Calculated properties

At the r²SCAN+rVV10//rev-vdW-DF2 level, the reaction Rh(acac)(cod)* → Rh(cod)* + acac* on Rh(111) precovered with 5.1 O per nm² (1.57 nm² cell, acac: acetylacetonate, cod: 1,5-cyclooctadiene) (remark: the same calculation in rev-vdW-DF2 missed its lab check on clean surfaces' barriers; DFT didn't follow the whole path; the slab's lower magnetic state isn't used) shows an E_TS − E_IS, with the adsorbed reactant as initial state of 0.38 eV and a TS energy vs. gas-phase reactant of -2.30 eV.